| compound | case | functional | remark | result |
|---|---|---|---|---|
| a-In–Ga–Zn–O with cation ratio In:Ga:Zn = 1:1:2 | O atom (neighbours Zn at 1.98 Å (which has 3 O), In at 2.08 Å (6 O), In at 2.16 Å (6 O); 3.37 Å from the defect) at an O vacancy (charge 0; the missing O was bonded to 1 In and 2 Zn; nearest metals In at 1.8 Å, Zn at 1.8 Å, Zn at 2.2 Å, Zn at 2.8 Å and In at 3.4 Å), 1 eV broadening, energy scale calibrated to ZnO's measured peak | r2SCAN with a full core hole | not checked against measurements; a learned potential made the glass | O K-edge XAS peak cross-section (1st of 3 peaks) 0.84 Mb; absolute height of the 2nd of 3 peaks in the oxygen K-edge absorption spectrum 0.77 Mb; O K-edge XANES intensity at the top of peak 3 of 3 (as a cross section) 0.59 Mb |
| a-In–Ga–Zn–O with cation ratio In:Ga:Zn = 2:1:1 | O atom (neighbours Ga at 1.84 Å (which has 4 O), Zn at 1.92 Å (4 O), In at 2.17 Å (6 O), In at 2.59 Å (5 O); 2.63 Å from the defect) at an O vacancy (charge 0; the missing O was bonded to 2 In and 1 Ga; nearest metals In at 1.6 Å, In at 1.8 Å, In at 2.7 Å, Ga at 2.8 Å and Ga at 3.4 Å), 1 eV broadening, energy scale calibrated to ZnO's measured peak | r2SCAN with half a core hole | not checked against measurements; a learned potential made the glass | O K-edge XAS peak cross-section (1st of 4 peaks) 0.94 Mb; absolute height of the 2nd of 4 peaks in the oxygen K-edge absorption spectrum 1.13 Mb; O K-edge XANES intensity at the top of peak 3 of 4 (as a cross section) 0.63 Mb; absolute height of the 4th of 4 oxygen K-edge XAS peaks 0.45 Mb |
| a-In–Ga–Zn–O with cation ratio In:Ga:Zn = 4:1:1 | O atom (neighbours Ga at 1.83 Å (which has 4 O), In at 2.10 Å (5 O), In at 2.14 Å (5 O)), defect-free, quenched sample 2, 1 eV broadening, energy scale calibrated to ZnO's measured peak | r2SCAN with a full core hole | not checked against measurements; a learned potential made the glass | O K-edge XAS peak cross-section (1st of 4 peaks) 0.79 Mb; absolute height of the 2nd of 4 peaks in the oxygen K-edge absorption spectrum 0.82 Mb; O K-edge XANES intensity at the top of peak 3 of 4 (as a cross section) 0.96 Mb; absolute height of the 4th of 4 oxygen K-edge XAS peaks 0.31 Mb |
| InGaZnO<sub>4</sub> quenched into the amorphous state at 270 K ps⁻¹ | O atom (neighbours Ga at 1.96 Å (which has 4 O), Zn at 2.04 Å (4 O), Zn at 2.05 Å (4 O), In at 2.12 Å (5 O); 2.32 Å from the defect) at an O vacancy (charge +2; the missing O was bonded to 2 In and 1 Zn; nearest metals Zn at 2.0 Å, In at 2.5 Å, In at 2.6 Å, Zn at 2.8 Å and Zn at 3.0 Å), 1 eV broadening, energy scale calibrated to ZnO's measured peak | LAK with a full core hole on r2SCAN geometries | not checked against measurements; a learned potential made the glass; includes a lasting rearrangement of the glass | O K-edge XAS peak cross-section (1st of 2 peaks) 1.07 Mb; absolute height of the 2nd of 2 peaks in the oxygen K-edge absorption spectrum 1.11 Mb |
| a-In–Ga–Zn–O with cation ratio In:Ga:Zn = 3:1:1 | O atom (neighbours Ga at 1.84 Å (which has 4 O), In at 2.12 Å (5 O), In at 2.15 Å (6 O)), defect-free, quenched sample 2, 1 eV broadening, energy scale calibrated to ZnO's measured peak | r2SCAN with a full core hole | not checked against measurements; a learned potential made the glass | O K-edge XAS peak cross-section (1st of 4 peaks) 1.10 Mb; absolute height of the 2nd of 4 peaks in the oxygen K-edge absorption spectrum 0.80 Mb; O K-edge XANES intensity at the top of peak 3 of 4 (as a cross section) 0.58 Mb; absolute height of the 4th of 4 oxygen K-edge XAS peaks 0.43 Mb |
| a-In–Ga–Zn–O with cation ratio In:Ga:Zn = 1:3:2 | O atom (of a hydroxyl; neighbours Zn at 2.04 Å (which has 4 O), In at 2.13 Å (5 O), Zn at 2.36 Å (5 O); H at 0.971 Å; 0.97 Å from the defect) at interstitial H (charge +1; as a hydroxyl; nearest metals Zn at 2.4 Å, Zn at 2.5 Å, In at 2.6 Å, Zn at 2.7 Å and Zn at 3.0 Å), 1 eV broadening, energy scale calibrated to ZnO's measured peak | LAK with a full core hole on r2SCAN geometries | not checked against measurements; a learned potential made the glass | O K-edge XAS peak cross-section (1st of 2 peaks) 1.47 Mb; absolute height of the 2nd of 2 peaks in the oxygen K-edge absorption spectrum 0.44 Mb |
| a-In–Ga–Zn–O with cation ratio In:Ga:Zn = 1:3:6 | O atom (neighbours Zn at 1.90 Å (which has 4 O), Zn at 1.91 Å (4 O), In at 2.00 Å (4 O); 3.73 Å from the defect) at an O vacancy (charge +2; the missing O was bonded to 1 Ga and 2 Zn; nearest metals Ga at 1.8 Å, Zn at 2.6 Å, Zn at 3.0 Å, Zn at 3.3 Å and Zn at 3.5 Å), 1 eV broadening, energy scale calibrated to ZnO's measured peak | LAK with a full core hole on r2SCAN geometries | not checked against measurements; a learned potential made the glass; includes a lasting rearrangement of the glass | O K-edge XAS peak cross-section (1st of 3 peaks) 1.04 Mb; absolute height of the 2nd of 3 peaks in the oxygen K-edge absorption spectrum 0.41 Mb; O K-edge XANES intensity at the top of peak 3 of 3 (as a cross section) 0.38 Mb |
| Ga<sub>2</sub>O<sub>3</sub> in the amorphous state | O atom (neighbours Ga at 1.88 Å (which has 5 O), Ga at 1.92 Å (4 O), Ga at 1.99 Å (6 O)), defect-free, quenched sample 4, 1 eV broadening, energy scale calibrated to ZnO's measured peak | r2SCAN with half a core hole | not checked against measurements; a learned potential made the glass | O K-edge XAS peak cross-section (1st of 4 peaks) 1.03 Mb; absolute height of the 2nd of 4 peaks in the oxygen K-edge absorption spectrum 0.92 Mb; O K-edge XANES intensity at the top of peak 3 of 4 (as a cross section) 0.91 Mb; absolute height of the 4th of 4 oxygen K-edge XAS peaks 0.50 Mb |
| amorphous In-Ga-Zn oxide (In:Ga:Zn = 4:2:3) | O atom (neighbours Zn at 1.98 Å (which has 4 O), Zn at 2.03 Å (4 O), In at 2.15 Å (5 O), In at 2.28 Å (4 O); 2.82 Å from the defect) at an O vacancy (charge 0; the missing O was bonded to 2 In and 2 Zn; nearest metals In at 2.1 Å, Zn at 2.1 Å, Zn at 2.6 Å, In at 3.2 Å and In at 3.5 Å), 1 eV broadening, energy scale calibrated to ZnO's measured peak | r2SCAN with half a core hole | not checked against measurements; a learned potential made the glass; it may ionize in a larger cell; includes a lasting rearrangement of the glass | O K-edge XAS peak cross-section (1st of 2 peaks) 1.21 Mb; absolute height of the 2nd of 2 peaks in the oxygen K-edge absorption spectrum 0.93 Mb |
| a-In–Ga–Zn–O with cation ratio In:Ga:Zn = 1:2:1 | O atom (neighbours Ga at 1.93 Å (which has 4 O), Ga at 2.09 Å (6 O), In at 2.14 Å (6 O), In at 2.33 Å (6 O)), defect-free, quenched sample 3, 1 eV broadening, energy scale calibrated to ZnO's measured peak | r2SCAN with half a core hole | not checked against measurements; a learned potential made the glass | O K-edge XAS peak cross-section (1st of 2 peaks) 1.15 Mb; absolute height of the 2nd of 2 peaks in the oxygen K-edge absorption spectrum 1.20 Mb |
| amorphous In-Ga-O with In:Ga = 3:1 | O atom (neighbours In at 2.03 Å (which has 5 O), In at 2.10 Å (6 O), In at 2.10 Å (6 O)), defect-free, quenched sample 4, 1 eV broadening, energy scale calibrated to ZnO's measured peak | r2SCAN with a full core hole | not checked against measurements; a learned potential made the glass | O K-edge XAS peak cross-section (1st of 2 peaks) 0.81 Mb; absolute height of the 2nd of 2 peaks in the oxygen K-edge absorption spectrum 0.96 Mb |
| a-In–Ga–Zn–O with cation ratio In:Ga:Zn = 1:1:4 | O atom (neighbours In at 2.15 Å (which has 6 O), In at 2.19 Å (6 O), In at 2.36 Å (6 O), Zn at 2.39 Å (5 O)), defect-free, quenched sample 4, 1 eV broadening, energy scale calibrated to ZnO's measured peak | r2SCAN with a full core hole | not checked against measurements; a learned potential made the glass | O K-edge XAS cross section at the maximum of the sole peak 1.31 Mb |
| amorphous In-Zn-O with In:Zn = 1:3 | O atom (of a hydroxyl; neighbours Zn at 1.97 Å (which has 5 O), In at 2.10 Å (6 O); H at 1.011 Å; 1.01 Å from the defect) at interstitial H (charge +1; as a hydroxyl; nearest metals Zn at 2.3 Å, In at 2.5 Å, Zn at 2.7 Å, Zn at 2.7 Å and Zn at 2.8 Å), 1 eV broadening, energy scale calibrated to ZnO's measured peak | r2SCAN with a full core hole | not checked against measurements; a learned potential made the glass; includes a lasting rearrangement of the glass | O K-edge XAS cross section at the maximum of the sole peak 1.48 Mb |
| a-In–Ga–Zn–O with cation ratio In:Ga:Zn = 3:1:2 | O atom (of a hydroxyl; neighbours In at 2.11 Å (which has 5 O), In at 2.14 Å (6 O); H at 0.988 Å; 0.99 Å from the defect) at interstitial H (charge +1; as a hydroxyl; nearest metals In at 2.4 Å, In at 2.6 Å, In at 2.8 Å, In at 2.9 Å and In at 3.4 Å), 1 eV broadening, energy scale calibrated to ZnO's measured peak | LAK with a full core hole on r2SCAN geometries | not checked against measurements; a learned potential made the glass | O K-edge XAS cross section at the maximum of the sole peak 1.12 Mb |
| amorphous In-Zn-O with In:Zn = 1:1 | O atom (of a hydroxyl; neighbours In at 2.15 Å (which has 6 O), In at 2.24 Å (5 O), In at 2.36 Å (6 O); H at 1.065 Å; 1.06 Å from the defect) at interstitial H (charge +1; as a hydroxyl; nearest metals In at 2.6 Å, In at 2.6 Å, In at 2.7 Å, In at 2.8 Å and In at 2.8 Å), 1 eV broadening, energy scale calibrated to ZnO's measured peak | r2SCAN with half a core hole | not checked against measurements; a learned potential made the glass; includes a lasting rearrangement of the glass | O K-edge XAS peak cross-section (1st of 3 peaks) 0.87 Mb; absolute height of the 2nd of 3 peaks in the oxygen K-edge absorption spectrum 0.84 Mb; O K-edge XANES intensity at the top of peak 3 of 3 (as a cross section) 1.33 Mb |
| amorphous In2O3 | O atom (neighbours In at 2.07 Å (which has 5 O), In at 2.08 Å (6 O), In at 2.14 Å (6 O)), defect-free, quenched sample 2, 1 eV broadening, energy scale calibrated to ZnO's measured peak | LAK with a full core hole on r2SCAN geometries | not checked against measurements; a learned potential made the glass | O K-edge XAS peak cross-section (1st of 3 peaks) 0.80 Mb; absolute height of the 2nd of 3 peaks in the oxygen K-edge absorption spectrum 0.75 Mb; O K-edge XANES intensity at the top of peak 3 of 3 (as a cross section) 0.90 Mb |